First-principles data

Formula, Symmetry, Case, Functional, Remark, Anisotropic ¹⁹³Ir hyperfine constant b (A∥ = a + 2b) [MHz]
alpha-aluminium oxide, R-3c, "point defect Ir_{Al}, charge -1, spin 1/2, about C1 symmetry, nucleus: Ir with 6 O at 2.04 to 2.27 Å, part of the defect and with the most spin", HSE, "transition-metal guests' couplings missed their lab check; the orbital term is left out, and may be large; the isotropic part lacks core polarization; in a test radical the isotropic part was over 25% off the all-electron value", 21.1